Calculated properties

With LC-ωPBE, we obtain for a Si dangling bond (backed by two Si and one O) near the interface of HfO2/SiO2 on Si(001) (model 2) (0.5 Å into the Si from interface 1, the upper (001) face of Si against SiO2, total charge 0, reaction: Si• + HF → Si-F + H) (remark: one path at one site in one model; the released atom ends up bonded, not free; an end point may not be fully relaxed; not checked against measurements) an E_TS − E(DB⁰) − E(HF, gas) of 1.12 eV and a final-state energy on the reaction path, measured from the unreacted neutral dangling bond and isolated HF of -2.30 eV.
With DD-r2SCAN, we obtain for the sulfur–vacancy complex (S_{O}–V_{O}) in wurtzite zinc oxide (total magnetic moment 1 μB for q = +1 and 0 μB for q = 0) (remark: one charge is never the lowest (negative U); such values missed their lab check) a PL FWHM (0 K, hole capture, initial charge 0) of 0.39 eV.
With HSE06//r2SCAN+rVV10, we obtain for the removal of one surface atom as SiCl2(g) on Cl adsorbed on clean Si(111)-2×2 (adatom and rest-atom structure), 5.2 atoms/nm² (cell area 1.53 nm²) (remark: not checked against measurements; a rebuilt layer, which a real surface needn't reach; an upper bound) a minimum removal energy over the sites sampled, any ligands coming from the surface of 3.31 eV.
Calculations on the gas-phase insertion TaH3Cp2 + SiHCl → TaH2(SiH2Cl)Cp2 with PBE0-D3(BJ)//ωB97X-D3(BJ) (remark: the same calculation in ωB97M-V missed its lab check on activation energies) yield a Δ‡H at 298 K (singlet PES, referenced to separated reactants) of -105.6 kJ/mol.
Calculations on the aqueous cleavage of the Mo-O bond of MoO2(OH)-OMoO2OH (a cluster model of MoO3) by H3PO4 (3 further explicit waters, etchant at 1 mol/L, a path on which the metal first binds the new group) with B3LYP-D4/C-PCM (remark: this method missed its lab check; the metal has fewer neighbors than in many solids, so may react far more easily than its film; the metal may hold too few waters; ωB97M-V's barriers on metals are below measured ones; forms with a further bridge, which can be much lower, were left out) yield a free energy difference at 25 °C between the two points that fix the ωB97M-V barrier (upper minus lower) of 41.0 kJ/mol.
With HSE06 on r2SCAN geometries, we obtain for an O atom (bonded to 4 Zn; 2.98 Å from the defect) at an O vacancy holding one H (charge +1; as H on metal; the missing O was bonded to 1 Ga and 3 Zn; nearest metals Zn at 1.8 Å, Zn at 2.0 Å, Zn at 2.3 Å, Ga at 2.9 Å and Zn at 3.4 Å) in a-In–Ga–Zn–O with cation ratio In:Ga:Zn = 2:1:3 (remark: such values missed their lab check; a learned potential made the glass) a ¹⁷O NMR quadrupolar coupling parameter C_Q of 3.49 MHz.
With harmonic transition-state theory on rev-vdW-DF2, we obtain for the reaction Ru(cod)(CO)3* → Ru(cod)(CO)2* + CO* on Ru(0001) precovered with 7.5 NH per nm² (1.59 nm² cell, cod: 1,5-cyclooctadiene) (remark: this method missed its lab check on clean surfaces' barriers; the layer has a lower arrangement that the search missed; may be too fast, as any rise to the separated fragments isn't counted) a log10 γ (reaction probability per gas-phase collision with the surface, no blocking by the layer, 300 °C) of 0.0.
Calculations on tungsten in an interstitial position (W_{i}) in GaAlSb2 [P-4m2, No. 115] (alloy with ordered site occupancies) with DD-RSH-CAM (remark: a lower state may be missing; a charge may not be stable; this method missed its lab check) yield a most positive stable charge of 2 e.
With DD-PBE0 on HSE06 geometries, we obtain for substitutional zinc on the germanium site (Zn_{Ge}) in rutile germanium dioxide [P42/mnm, No. 136] (charge 0, spin 1, about Cs symmetry, nucleus: O with 2 Ge at 1.87 to 1.91 Å and 1 Zn at 1.97 Å, 3.07 Å from the atom with the most spin) an isotropic ¹⁷O hyperfine constant A_iso of -22.2 MHz, an A_dip(¹⁷O) (A∥ = A_iso + 2A_dip) of -28.4 MHz, an eQV_zz/h at the ¹⁷O nucleus of 10.6 MHz and a net unpaired spin inside the atomic Voronoi polyhedron of 0.345 electrons.
Calculations on one NO molecule in porous OSG (SiCOH) with CH3/Si = 2/3 (Si27C18O45H54 cell) (transition state with closest guest–host pair N···H at 2.86 Å, in one cell's bottleneck centred 2.99 Å from the nearest atom of the glass without the guest) with r2SCAN+rVV10 (remark: the glass is a bond-switching model; the search can miss sites where the gas takes an electron or reacts; a lower path may be missing; the top is approximate, as no saddle converged) yield a guest harm. vib. freq. (highest, glass fixed) of 1990 1/cm, a harmonic vibrational frequency of the guest's 2nd highest mode with the glass atoms frozen of 60 1/cm and a 3rd highest harmonic vibrational wavenumber of the guest in the rigid glass of 50 1/cm.
With RPBE, we obtain for B migration in bulk Ir (remark: the same calculation in r2SCAN missed its lab check) a diffusion barrier of interstitial B of 2.26 eV.
With HISS + transition-state theory with r2SCAN prefactors, we obtain for one H atom captured in an O vacancy in a-InAlZnO_x (In:Al:Zn = 3:1:2) (average over sites) (remark: a learned potential made the glass; not checked against measurements; in r2SCAN it would probably ionise first at some sites) a log10 of the rate in Hz at 100 °C for the lowest-barrier hop that takes H off a metal and into a hydroxyl, charge +1 of -2.0, a log10 of the rate in Hz at 250 °C for the lowest-barrier hop that takes H off a metal and into a hydroxyl, charge +1 of 2.3 and a log10 of the rate in Hz at 400 °C for the lowest-barrier hop that takes H off a metal and into a hydroxyl, charge +1 of 4.7.
Calculations on the reaction Si-O + HCl → Si-Cl + H-O of one molecule with one Si-O bond in a-SiOCN (11 at.% H, Si40O40N18C10H14 supercell) (attack on Si bonded to 4 O, cleaving one typical 1.6 Å bond to O that bridges 2 Si at 142°) with PBE0-D3(BJ) on r2SCAN+rVV10 geometries (remark: barely checked against measurements; the glass is a bond-switching model; probably about 0.2 eV too low, to judge by coupled cluster on molecules; the attacked bond doesn't fully break) yield a relative TS energy ΔE_TS (w.r.t. the gas-phase reactant and guest-free glass) of 1.57 eV and an activation energy relative to the molecule's lowest-energy state next to the bond of 1.80 eV.
Calculations on the band of the Si-O stretch of O bonded to Ga and Si (one mode per cell) at the reacting site before the step O-H* + O-SiH2(NEt2)* → (O)2SiH2* + HNEt2 (earlier: SiH2(NEt2)2 binds at O-H and loses NEt2 as HNEt2) on amorphous InGaZnO4 with 6.9 OH/nm² (simulation cell of 1.2 nm²) with rev-vdW-DF2 (remark: not checked against measurements; one small patch, and a learned potential made the glass) yield an infrared band strength per cell for out-of-plane polarisation of 16 km/mol.
Calculations on a Si atom (bonded to 1 H at 1.51 Å and 3 Si at 2.32 to 2.35 Å; bonded to the added H; 2.2 Å into the Si from the interface) at In on Si's site with added H (charge 0; 3.2 Å into the Si from the interface) in a stack of SiO2 film on the Si(001) substrate with PBEsol ΔSCF on HSE06 geometries (remark: atoms' shifts narrowly missed their lab check; one small model of the interface; the frozen core made Si's shifts 12% too large in test molecules) yield a Si 2p chemical shift relative to the same atom in the absence of the defect of 0.29 eV, an initial-state term of ΔE_B(Si 2p) relative to the same atom in the defect-free model of 0.19 eV and a Si 2p chemical shift due to final-state effects, relative to the same atom in the defect-free system of 0.10 eV.
Calculations on an O vacancy near the interface of nitrided SiO2 on Si0.75Ge0.25(110) strained to Si (molecular O2 reference state, Fermi level at E_v of Si0.75Ge0.25, site bonded to 2 Si lying 0.6 Å into amorphous SiO2 from interface 1) with HISS (remark: one site in one model; not checked against measurements) yield a defect formation energy E_f for q = 0 of 4.57 eV.